First-principles data

1. LuInOSe2 in #129: GGA-PBEsol conduction-band effective mass 0.12 m_0
2. ScInAl2N4 in R3m: vdW-DF-cx conduction-band effective mass 0.57 m_0
3. In3GaP3Sb in #8: MVS conduction-band effective mass 0.13 m_0
4. Rb3KSe2 in P-4m2: WC conduction-band effective mass 0.31 m_0
5. Zr4Rh4BiSb3 in #215: optB88-vdW conduction-band effective mass 1.70 m_0
6. ZnScTlSSe3 in #1: GGA-PBEsol conduction-band effective mass 0.48 m_0
7. TiPt2S6 in C2/m: r²SCAN (remark: doubtful) conduction-band effective mass 0.52 m_0
8. CsAuZnTe2 in Cmme: mTASK conduction-band effective mass 0.34 m_0
9. B4AsP3 in P63mc: GGA-PBEsol conduction-band effective mass 0.30 m_0
10. CaMg3Si2 in #224: r²SCAN conduction-band effective mass 0.21 m_0
11. NaAgSe in #67: r²SCAN (remark: doubtful: it relaxed to a cell whose proportions differ from the given one's by over 8%) conduction-band effective mass 0.50 m_0
12. BaSnPbO3 in #9: BEEF-vdW conduction-band effective mass 0.86 m_0
13. ordered Sr3As0.5P1.5 in #8: PBEsol+D3 conduction-band effective mass 0.43 m_0
14. Be2Cd3S3Te2 in #160: r²SCAN conduction-band effective mass 0.18 m_0
15. RbKAu2C4 in #115: optB88-vdW conduction-band effective mass 0.30 m_0
16. Pb3SSe2 in P-3m1: vdW-DF3-opt2 (remark: doubtful) conduction-band effective mass 0.12 m_0
17. Zn3Sb6Se2S in #8: r2SCAN+D3(BJ) conduction-band effective mass 0.25 m_0
18. HfTiN2O in #107: r²SCAN (remark: doubtful) conduction-band effective mass 0.37 m_0
19. AsTeS2 in #1: r2SCAN+D3(BJ) conduction-band effective mass 0.36 m_0
20. Mg2LaCdP3 in P63/mmc: optB86b-vdW conduction-band effective mass 0.53 m_0
21. SrCaWMoO8 in #82: r²SCAN (remark: doubtful) conduction-band effective mass 3.09 m_0
22. LiLaS2 in #164: GGA-PBEsol conduction-band effective mass 0.72 m_0
23. GaSbSSe3 in #1: GGA-PBEsol conduction-band effective mass 0.52 m_0
24. Cd2Si2PSbAs2 in #5: HISS+SOC conduction-band effective mass 0.19 m_0